Calculated properties

e + TaF4Cl → F + TaF3Cl+ + 2e (dissociative ionization, gas phase); PBE0-D3(BJ)//ωB97X-D3(BJ) (remark: not checked against measurements); minimum energy thermochemically required for the reaction at 0 K: 13.24 eV
gas-phase dissociative ionization e⁻ + BMe3(PH3) → BMe2(PH3) + CH3⁺ + 2 e⁻; CCSD(T)//ωB97X-D3(BJ) (remark: not checked against measurements); minimum energy thermochemically required for the reaction at 0 K: 13.39 eV
reaction CuHCl(g) + e⁻ → CuH(g) + Cl⁻(g); CCSD(T)//ωB97X-D3(BJ) (remark: not checked against measurements); minimum energy thermochemically required for the reaction at 0 K: -1.14 eV
the gas-phase dissociative electron attachment e⁻ + Zn(allyl)2 → Zn(allyl) + allyl⁻; CCSD(T)//ωB97X-D3(BJ) (remark: not checked against measurements); minimum energy thermochemically required for the reaction at 0 K: 2.03 eV
the gas-phase dissociative electron attachment e⁻ + TaOF2 → TaOF⁻ + F; PBE0-D3(BJ)//ωB97X-D3(BJ) (remark: not checked against measurements); minimum energy thermochemically required for the reaction at 0 K: 5.04 eV
the gas-phase dissociative ionization e⁻ + AlMe2(StBu) → AlMe(StBu) + CH3⁺ + 2 e⁻; B2GP-PLYP-D3(BJ)//ωB97X-D3(BJ) (remark: not checked against measurements); minimum energy thermochemically required for the reaction at 0 K: 13.16 eV
the gas-phase ion-pair formation e⁻ + GeCl2I → GeClI⁺ + Cl⁻ + e⁻; ωB97M-V//ωB97X-D3(BJ) (remark: not checked against measurements); minimum energy thermochemically required for the reaction at 0 K: 7.91 eV
the gas-phase dissociative electron attachment e⁻ + Htriaz → (CH3)2CHNHNNC(CH3)2⁻ + H, parent molecule: 1,3-diisopropyltriazene; PBE0-D3(BJ)//ωB97X-D3(BJ) (remark: not checked against measurements); minimum energy thermochemically required for the reaction at 0 K: 2.65 eV
the gas-phase dissociative ionization e⁻ + ZrF4 → ZrF3 + F⁺ + 2 e⁻; PBE0-D3(BJ)//ωB97X-D3(BJ) (remark: not checked against measurements); minimum energy thermochemically required for the reaction at 0 K: 24.01 eV
gas-phase dissociative ionization e⁻ + PHMe → PMe + H⁺ + 2 e⁻; ωB97M-V//ωB97X-D3(BJ) (remark: not checked against measurements); minimum energy thermochemically required for the reaction at 0 K: 16.69 eV
gas-phase dissociative ionization e⁻ + SiMe2(nPr) → SiMe(nPr) + CH3⁺ + 2 e⁻; B2GP-PLYP-D3(BJ)//ωB97X-D3(BJ) (remark: not checked against measurements); minimum energy thermochemically required for the reaction at 0 K: 12.44 eV
reaction Al(SiH3)(g) + e⁻ → Al⁻(g) + SiH3(g); CCSD(T)//ωB97X-D3(BJ) (remark: not checked against measurements); minimum energy thermochemically required for the reaction at 0 K: 1.99 eV
Pt⁻ production from gas-phase PtI by electron attachment with I atom loss; B2GP-PLYP-D3(BJ)//ωB97X-D3(BJ) (remark: not checked against measurements; includes a large, rough spin-orbit shift); minimum energy thermochemically required for the reaction at 0 K: 0.57 eV
the gas-phase dissociative ionization e⁻ + LaFCl2 → LaFCl⁺ + Cl + 2 e⁻; B2GP-PLYP-D3(BJ)//ωB97X-D3(BJ) (remark: not checked against measurements); minimum energy thermochemically required for the reaction at 0 K: 11.11 eV
reaction HfCl2Br(g) + e⁻ → HfClBr⁺(g) + Cl⁻(g) + e⁻; CCSD(T)//ωB97X-D3(BJ) (remark: not checked against measurements); minimum energy thermochemically required for the reaction at 0 K: 9.14 eV
reaction TiCl3Br(g) + e⁻ → TiCl2Br⁺(g) + Cl⁻(g) + e⁻; PBE0-D3(BJ)//ωB97X-D3(BJ) (remark: not checked against measurements); minimum energy thermochemically required for the reaction at 0 K: 9.15 eV